Simulation summary

amorphous indium gallium tin oxide (In:Ga:Sn = 4:1:1 in atomic ratio) with interstitial hydrogen, sample #2 (155 atoms), Fermi level at the CBM, relative to ½H2
functional: DFT-HSE06
remark: a learned potential made the glass; not checked against measurements; includes a lasting rearrangement of the glass
most-stable-site formation energy (charge -1, OH plus two adjacent trapped electrons): -0.43 eV

H_i in a-In-W-O (In:W = 14:1), sample #4 (156 atoms), Fermi level at the CBM, relative to ½H2
functional: DD-PBE0
remark: a learned potential made the glass; not checked against measurements
min. E_f over sites (charge state +1): -1.21 eV
energy of formation at the most favourable site (charge -1, only the hydride included at -1): 0.57 eV